## a-SiO2 surface with an areal OH density of 4.1 × 10¹⁴ cm⁻², reaction O-H* + O-Ti(C5H5)(NMe2)2* → (O)2Ti(C5H5)(NMe2)* + HNMe2 (later ligand exchange; following O-H* + TiCp(NMe2)3 → O-Ti(C5H5)(NMe2)2* + HNMe2; the grafted Ti is bonded to one O of the surface), computational cell spanning 1.45 nm^2
r2SCAN+rVV10 results
remark: one patch of a glass that a learned potential made
d_Ti–O (newly formed bond, final state): 1.87 angstrom